DFT results

| crystal | symmetry | case | theory | remark | result |
|---|---|---|---|---|---|
| Fe2P2O7 | - | (010)-oriented film, about 12 Å thick | r2SCAN | - | ionization potential 4.13 eV |
| TlSbO4(100) surface | Cmmm | 10.3 Å film | PBEsol | - | mean distance to the nearest neighbour 2.028 Å; distance between the film's outermost nuclei 9.665 Å; shortest distance between two atoms 1.927 Å |
| YScTa2N4O2 | Cm | - | r2SCANh | - | computed band gap 2.01 eV |
| PdCd | - | (110)-oriented film, about 11 Å thick, with Ag for the outermost Cd | PBEsol | - | mean distance to the nearest neighbour 2.752 Å; height between the outermost atoms 8.471 Å; distance from a replaced site to the nearest atom of the rest of the film 2.792 Å |
| L12 TaRh3 | - | tantalum-site platinum, 1 in 8 | v2-sregTM | - | density of states within about 0.4 eV of the Fermi level 0.778 states/eV per atom |
| CaV2O5 | Pmmn | - | HSE03 | not the ground state; doubtful | computed widest gap near the Fermi level 2.783 eV |
| Ti2CrCo | Fm-3m | neutral Ti-on-Co antisite, 32-atom cell | PBEsol | doubtful: the average over energy may be far from the value at the Fermi level itself, and can even change the other way | density of states within about 0.4 eV of the Fermi level 1.083 states/eV per atom |
| ε-FeSi-type NiSi | - | nickel-site arsenic, 1 in 16 | HSE06 | - | density of states within about 0.4 eV of the Fermi level 0.216 states/eV per atom |
| TiNbGaC | P63mc | - | SevenNet-0 (machine-learned potential) | - | shear modulus (Hill average) 58.54 GPa; Young's modulus (Hill average) 154.6 GPa; elastic constant C11 220.8 GPa; elastic constant C12 103.1 GPa; elastic constant C13 108.0 GPa; elastic constant C33 214.8 GPa |
| ScVCr2O6 | R3 | neutral hydrogen in an interstitial position, 40-atom cell, from the pure elements | BEEF-vdW | doubtful: it includes the strain energy of another functional's geometry | formation energy 1.22 eV |
| CaZnSn | Pnma | (001) surface, 11.9 Å film | r2SCAN | - | mean distance to the nearest neighbour 2.846 Å; distance between the film's outermost nuclei 10.99 Å; shortest distance between two atoms 2.651 Å |
| MnPt3O8 | - | neutral vacancy on the oxygen sublattice (next to 1 Mn and 2 Pt) in a sheet, 36-atom cell, from the pure elements | HSE06 | not the ground state; doubtful: it includes the strain energy of another functional's geometry | formation energy 2.41 eV |
| La2Rh2Bi | P4/mbm | - | PET-OMAD-S (machine-learned potential) | - | elastic constant C44 26.95 GPa; Poisson's ratio (Hill average) 0.377; longitudinal speed of sound in a polycrystal 3.427 km/s; transverse speed of sound in a polycrystal 1.523 km/s; elastic Debye temperature 179.6 K |
| BaPd4SnP2 | P4/mmm | neutral phosphorus-on-tin antisite, 32-atom cell, from the pure elements | r2SCAN | - | formation energy 0.47 eV |
| ZrSnO4(100) surface | I-4m2 | 7.9 Å film | r2SCAN | - | ionization potential 7.20 eV |
| Sc5Co2Au | Fmmm | gold-site copper, 1 in 4 | PET-OMat-S (machine-learned potential) | - | substitution energy 1.52 eV |
| ZrAg2In | P4mm | (110) surface, 4.5 Å film | r2SCAN+D3(BJ)-ATM | - | work function 4.14 eV |
| Mo2RhNi(110) surface | Pmmm | 11.0 Å film | HSE06 | doubtful: it includes the strain energy of another functional's geometry | surface energy 2.69 J/m² |
| Ba2ZrSnO6 | I4/mmm | F substituting for O, 1 in 18 | r2SCAN | - | lattice constant a 5.931 Å; lattice constant c 8.466 Å; mean distance from the doped site to its 2 nearest neighbours 2.284 Å; change in volume per atom 2.998 % |
| Ti2CoCu3Al2 | Pm | neutral titanium-on-aluminum antisite (5-fold site), 32-atom cell | r2SCAN | - | largest shift of a host atom 0.120 Å |
| VWMoRu(110) surface | F-43m | 4.3 Å film | r2SCAN+SOC | - | density of states within about 0.2 eV of the Fermi level 0.894 states/eV per atom |
| BaB6(110) surface | Pm-3m | 9.0 Å film | PBEsol | - | mean distance to the nearest neighbour 1.887 Å; distance between the film's outermost nuclei 7.632 Å; shortest distance between two atoms 1.597 Å |
| Y4BSe3 | Cmmm | - | HSE06 | - | elastic Debye temperature 369.7 K |
| Ti3Ru3IrPt2Sn3 | Imm2 | - | PBEsol | - | longitudinal speed of sound in a polycrystal 5.185 km/s; transverse speed of sound in a polycrystal 2.632 km/s; elastic Debye temperature 351.9 K |